Within DFT-r2SCAN, a Rh/CdTe(110) Schottky junction is found to have an interface energy of 0.92 J/m².